{"formula": "(0001)-oriented beta-Si3N4 with surface concentrations of 6.0 NH2/nm2 and 6.0 NH/nm2", "case": "reaction Ta-N-H* + AlCl3 → Ta-N-AlCl2* + HCl (next cycle's ligand exchange; following N-H* + TaCl5 → N-TaCl4* + HCl and then N-TaCl4* + NH3 → N-TaCl3(NH2)* + HCl and then N-TaCl3(NH2)* + NH3 → N-TaCl2(NH2)2* + HCl and then N-TaCl2(NH2)2* + NH3 → N-TaCl(NH2)3* + HCl and then N-TaCl(NH2)3* + NH3 → N-Ta(NH2)4* + HCl; the grafted Ta is bonded to one NH of the surface), simulation cell of area 1.50 nm²", "xc": "r2SCAN+rVV10", "zero-point correction to the activation barrier (from an intermediate) [eV]": -0.14, "zero-point energy of the transition state relative to that of the isolated reactants [eV]": -0.06, "zero-point energy correction to the adsorption energy before reaction [eV]": 0.03, "ZPE correction to the reaction energy from separated reactants to separated products [eV]": -0.10}
{"formula": "Si(OH)3-NHSiH3 + H3O⁺ acid hydrolysis reaction in water (Si–N cleavage, silicon nitride cluster model)", "case": "no further explicit waters, etchant at 1 mol/L, associative path", "xc": "DLPNO-CCSD(T)/CBS//B3LYP-D4 plus ωB97M-V/SMD solvation", "remark": "this method missed its lab check; with so few waters the barrier may be far off; ωB97M-V's Si-N barriers are far below those from measured etch rates", "Gibbs free energy barrier at 25 °C (largest rise from the reactants or any preceding minimum) [kJ/mol]": 57.0, "log10 of the per-bond transition state theory rate in s⁻¹ at 25 °C in 1 M etchant": 2.8}